When Ti-doped polar orthorhombic HfO2 (Pca2₁) with Ti on 3.12% of cation sites (fully relaxed, single Hf31TiO64 SQS) is calculated with r²SCAN+rVV10, the effective number of nearest neighbors of Ti is 6.1, the mean bond distance of Ti to its bonded neighbours is 2.027 angstrom, the effective number of nearest neighbors of Hf is 6.8, the mean bond distance of Hf to its bonded neighbours is 2.130 angstrom, the effective number of nearest neighbors of O is 3.4 and the mean bond distance of O to its bonded neighbours is 2.125 angstrom. When polar orthorhombic (Pca21) ZrO2 with Ti on 6.25% of the cation sites ((001) film at +3% biaxial strain, one quasi-random Zr30Ti2O64 cell) is calculated with r²SCAN+rVV10, the effective number of nearest neighbors of Ti is 5.2, the mean bond distance of Ti to its bonded neighbours is 1.966 angstrom, the effective number of nearest neighbors of Zr is 6.2, the mean bond distance of Zr to its bonded neighbours is 2.145 angstrom, the effective number of nearest neighbors of O is 3.1 and the mean bond distance of O to its bonded neighbours is 2.132 angstrom. We ran r²SCAN+rVV10 on Ti-doped polar orthorhombic HfO2 (Pca2₁) with Ti on 12.5% of cation sites ((111) film, +2% biaxial strain, one Hf28Ti4O64 SQS) and found that its effective number of nearest neighbors of Ti is 5.5, its mean bond distance of Ti to its bonded neighbours is 1.983 angstrom, its effective number of nearest neighbors of Hf is 6.5, its mean bond distance of Hf to its bonded neighbours is 2.127 angstrom, its effective number of nearest neighbors of O is 3.2 and its mean bond distance of O to its bonded neighbours is 2.106 angstrom. We ran r²SCAN+rVV10 on defective SrTiO3 in the perovskite structure with 1 O vacancy and 2 Ti-site Ga per 8 f.u. (lowest-energy configuration found, zero stress, space group Pmm2) (remark: not checked against measurements; its symmetry isn't settled) and found that its effective number of neighbours coordinating titanium is 6, its Δr_max(Ti) from the ideal site is 0.03 angstrom, its average Ga–ligand bond length is 1.910 angstrom, its shortest nearest-neighbour bond length at Ga sites is 1.829 angstrom, its effective number of neighbours coordinating gallium is 4.9 and its Δr_max(Ga) from the ideal site is 0.12 angstrom. We ran r²SCAN+rVV10 on the 8-formula-unit perovskite BaTiO3 cell containing 1 Ga and 1 Nb in place of Ti atoms (lowest-energy configuration found, relaxed to zero stress, space group Cm) (remark: not checked against measurements) and found that its effective number of neighbours coordinating titanium is 5.3, its Δr_max(Ti) from the ideal site is 0.18 angstrom, its average Nb–ligand bond length is 1.993 angstrom, its shortest nearest-neighbour bond length at Nb sites is 1.969 angstrom, its effective number of neighbours coordinating niobium is 6 and its Δr_max(Nb) from the ideal site is 0.05 angstrom. When Ti-doped polar orthorhombic Hf0.5Zr0.5O2 (Pca2₁) with Ti on 6.25% of cation sites (in-plane cell vectors of the polar phase's (001) plane scaled by -3% biaxial strain, own orientation of lowest energy, one special quasi-random Hf15Zr15Ti2O64 cell) is calculated with r²SCAN+rVV10, the effective number of nearest neighbors of Ti is 6.0, the mean bond distance of Ti to its bonded neighbours is 2.012 angstrom, the effective number of nearest neighbors of Hf is 6.7, the mean bond distance of Hf to its bonded neighbours is 2.122 angstrom, the effective number of nearest neighbors of Zr is 6.7 and the mean bond distance of Zr to its bonded neighbours is 2.135 angstrom. We ran r²SCAN+rVV10 on defective SrTiO3 in the perovskite structure with 1 O vacancy and 2 Ti-site Al per 8 f.u. (lowest arrangement found, stress-free, space group Amm2) (remark: not checked against measurements; its symmetry isn't settled) and found that its effective number of neighbours coordinating titanium is 6, its Δr_max(Ti) from the ideal site is 0.03 angstrom, its average Al–ligand bond length is 1.851 angstrom, its shortest nearest-neighbour bond length at Al sites is 1.756 angstrom, its effective number of neighbours coordinating aluminum is 4.9 and its Δr_max(Al) from the ideal site is 0.19 angstrom. When the perovskite compound CaTiO3 ((001) film coherently strained to SrVO3, space group P21/m) is calculated with r²SCAN+rVV10 (remark: not checked against measurements), the effective number of neighbours coordinating titanium is 6, the Δr_max(Ti) from the ideal site is 0.00 angstrom and the Δr_max(O) from the ideal site is 0.44 angstrom. When the RP-type layered perovskite Ca3Ti2O7 ((001) film at +2% biaxial strain, space group Cmc21) is calculated with r²SCAN+rVV10 (remark: not checked against measurements), the effective number of neighbours coordinating titanium is 5.7, the Δr_max(Ti) from the ideal site is 0.16 angstrom and the Δr_max(O) from the ideal site is 0.46 angstrom. We ran r²SCAN+rVV10 on perovskite SrTiO3 with 1 W for Ti and 1 Sr vacancy in 8 formula units (lowest arrangement found, stress-free, space group R3) (remark: not checked against measurements) and found that its effective number of neighbours coordinating titanium is 5.7, its Δr_max(Ti) from the ideal site is 0.15 angstrom, its average W–ligand bond length is 1.907 angstrom, its shortest nearest-neighbour bond length at W sites is 1.890 angstrom, its effective number of neighbours coordinating tungsten is 6 and its Δr_max(W) from the ideal site is 0.02 angstrom. We ran r²SCAN+rVV10 on perovskite SrTiO3 ((001) film clamped to the lattice of SrIrO3, space group Ima2) (remark: not checked against measurements) and found that its effective number of neighbours coordinating titanium is 5.8, its Δr_max(Ti) from the ideal site is 0.11 angstrom and its Δr_max(O) from the ideal site is 0.15 angstrom. When the perovskite compound SrTiO3 (epitaxial (001) film at 0% misfit strain, monoclinic Cc) is calculated with r²SCAN+rVV10 (remark: not checked against measurements; its symmetry isn't settled), the effective number of neighbours coordinating titanium is 5.9, the Δr_max(Ti) from the ideal site is 0.06 angstrom and the Δr_max(O) from the ideal site is 0.12 angstrom. When TiO2 (rutile phase, 8-f.u. supercell, 7 Ti replaced with Sn) (one quasi-random cell, stress-free, space group Immm) is calculated with r²SCAN+rVV10 (remark: not checked against measurements), the effective number of neighbours coordinating titanium is 6, the Δr_max(Ti) from the ideal site is 0.00 angstrom and the Δr_max(O) from the ideal site is 0.08 angstrom. We ran r²SCAN+rVV10 on Hf0.5Zr0.5O2 with the monoclinic P21/c structure and 9.38% cationic substitution by Ti (fully relaxed, single Zr15Hf14Ti3O64 SQS) and found that its effective number of nearest neighbors of Ti is 5.7, its mean bond distance of Ti to its bonded neighbours is 2.007 angstrom, its effective number of nearest neighbors of Hf is 6.8, its mean bond distance of Hf to its bonded neighbours is 2.126 angstrom, its effective number of nearest neighbors of Zr is 6.7 and its mean bond distance of Zr to its bonded neighbours is 2.135 angstrom. We ran r²SCAN+rVV10 on the 8-formula-unit perovskite BaTiO3 cell containing 1 Al and 1 Ta in place of Ti atoms (lowest-energy configuration found, relaxed to zero stress, space group Cm) (remark: not checked against measurements) and found that its effective number of neighbours coordinating titanium is 5.4, its Δr_max(Ti) from the ideal site is 0.17 angstrom, its average Ta–ligand bond length is 1.996 angstrom, its shortest nearest-neighbour bond length at Ta sites is 1.984 angstrom, its effective number of neighbours coordinating tantalum is 6 and its Δr_max(Ta) from the ideal site is 0.04 angstrom. When the 8-formula-unit anatase TiO2 supercell with 3 Zr substituted for Ti (stress-free P2 structure, one SQS configuration) is calculated with r²SCAN+rVV10 (remark: not checked against measurements), the effective number of neighbours coordinating titanium is 5.8, the Δr_max(Ti) from the ideal site is 0.09 angstrom and the Δr_max(O) from the ideal site is 0.14 angstrom. We ran r²SCAN+rVV10 on a periodic (001) heterostructure of rutile-structured TiO2 and SnO2 (1 and 1 cation planes in turn, stress-free, space group Cmm2) (remark: not checked against measurements) and found that its effective number of neighbours coordinating titanium is 5.7, its Δr_max(Ti) from the ideal site is 0.11 angstrom and its Δr_max(O) from the ideal site is 0.06 angstrom. When SrTiO3 perovskite (1 Al replacing Ti, 1 H interstitial, 4-f.u. cell) (relaxed to zero stress, lowest-energy configuration sampled, SG P1) is calculated with r²SCAN+rVV10 (remark: not checked against measurements), the effective number of neighbours coordinating titanium is 5.7, the Δr_max(Ti) from the ideal site is 0.24 angstrom, the average Al–ligand bond length is 1.910 angstrom, the shortest nearest-neighbour bond length at Al sites is 1.875 angstrom, the effective number of neighbours coordinating aluminum is 6 and the Δr_max(Al) from the ideal site is 0.03 angstrom. When the perovskite compound PbTiO3 (fully optimized at 0 GPa, P4mm space group) is calculated with r²SCAN+rVV10 (remark: not checked against measurements; functionals give different forms of the perovskite cell), the effective number of neighbours coordinating titanium is 4.7, the Δr_max(Ti) from the ideal site is 0.35 angstrom and the Δr_max(O) from the ideal site is 0.01 angstrom. We ran r²SCAN+rVV10 on rutile TiO2 with 2 Al for Ti and 1 O vacancy in 16 formula units (lowest arrangement found, (110) film clamped to the lattice of MoO2, space group C2) (remark: not checked against measurements; the rutile cell can't hold a distortion that may lower it; for one orientation of the dopants) and found that its effective number of neighbours coordinating titanium is 5.3, its Δr_max(Ti) from the ideal site is 0.43 angstrom and its Δr_max(O) from the ideal site is 0.20 angstrom. We ran r²SCAN+rVV10 on the perovskite compound CaTiO3 ((110) film at +2% biaxial strain, space group Pna21) (remark: not checked against measurements) and found that its effective number of neighbours coordinating titanium is 5.8, its Δr_max(Ti) from the ideal site is 0.10 angstrom and its Δr_max(O) from the ideal site is 0.46 angstrom. We ran r²SCAN+rVV10 on t-phase ZrO2 (space group P42/nmc) with 18.8 cation% Ti (fully relaxed, single Zr26Ti6O64 SQS) (remark: the tetragonal cell is distorted, and is tetragonal only on average) and found that its effective number of nearest neighbors of Ti is 4.9, its mean bond distance of Ti to its bonded neighbours is 1.927 angstrom, its effective number of nearest neighbors of Zr is 6.4, its mean bond distance of Zr to its bonded neighbours is 2.135 angstrom, its effective number of nearest neighbors of O is 3.0 and its mean bond distance of O to its bonded neighbours is 2.085 angstrom. We ran r²SCAN+rVV10 on Ti-doped polar orthorhombic ZrO2 (Pca2₁) with Ti on 12.5% of cation sites ((111) film, 0% biaxial strain, one Zr28Ti4O64 SQS) and found that its effective number of nearest neighbors of Ti is 5.8, its mean bond distance of Ti to its bonded neighbours is 2.003 angstrom, its effective number of nearest neighbors of Zr is 6.7, its mean bond distance of Zr to its bonded neighbours is 2.139 angstrom, its effective number of nearest neighbors of O is 3.3 and its mean bond distance of O to its bonded neighbours is 2.117 angstrom. We ran r²SCAN+rVV10 on Hf-doped BaTiO3 perovskite (4 Hf replacing Ti per 8 f.u.) (one quasi-random cell, stress-free, space group Cc) (remark: not checked against measurements) and found that its effective number of neighbours coordinating titanium is 5, its Δr_max(Ti) from the ideal site is 0.17 angstrom, its average Hf–ligand bond length is 2.074 angstrom, its shortest nearest-neighbour bond length at Hf sites is 2.035 angstrom, its effective number of neighbours coordinating hafnium is 6 and its Δr_max(Hf) from the ideal site is 0.04 angstrom.